According to DFT (r2SCAN), an O atom (bonded to 1 In and 3 Zn; 3.19 Å from the defect) at an O vacancy holding two H (charge +2; as one H on metal and a hydroxyl; the missing O was bonded to 1 In and 3 Zn; nearest metals Zn at 1.9 Å, Zn at 1.9 Å, In at 2.4 Å, Zn at 2.5 Å and Zn at 3.0 Å) in amorphous In-Zn oxide (In:Zn = 1:3) (remark: not checked against measurements; a learned potential made the glass; without the cell's charged background, about 0.2 eV higher per unit of positive charge; with the core hole its sign may differ) has an initial-state O 1s binding energy relative to the average for oxygen in the defect-free film of 0.55 eV and an initial-state chemical shift of the O 1s XPS binding energy from the same atom's defect-free value of 0.44 eV.

At the DFT (r2SCAN) level, an O atom (bonded to 3 In; 2.88 Å from the defect) at an O vacancy holding one H (charge +1; as H on metal; the missing O was bonded to 3 In and 1 Ga; nearest metals Ga at 1.9 Å, In at 2.2 Å, In at 2.4 Å, In at 2.6 Å and Ga at 3.6 Å) in amorphous InGaZnO4 (remark: not checked against measurements; a learned potential made the glass; without the cell's charged background, about 0.2 eV higher per unit of positive charge; with the core hole its sign may differ) shows an initial-state O 1s binding energy relative to the average for oxygen in the defect-free film of -0.48 eV and an initial-state chemical shift of the O 1s XPS binding energy from the same atom's defect-free value of 0.08 eV.

At the DFT (r2SCAN) level, an O atom (bonded to 2 In and 2 Zn; 3.89 Å from the defect) at an O vacancy holding two H (charge 0; as two H on metals; the missing O was bonded to 4 In; nearest metals In at 2.1 Å, In at 2.2 Å, In at 2.2 Å, In at 2.3 Å and Zn at 3.5 Å) in indium zinc oxide (amorphous, 1 In per 1 Zn) (remark: not checked against measurements; a learned potential made the glass; with the core hole its sign may differ) shows an initial-state O 1s binding energy relative to the average for oxygen in the defect-free film of 0.41 eV and an initial-state chemical shift of the O 1s XPS binding energy from the same atom's defect-free value of 0.13 eV.